Zr3WN6 [Cmc21] / DFT (r2SCAN) / heat of formation -1.42 eV atom⁻¹
tantalum nickel telluride (TaNiTe₂) [Pmna, #53] / r2SCAN+rVV10 / heat of formation -0.42 eV atom⁻¹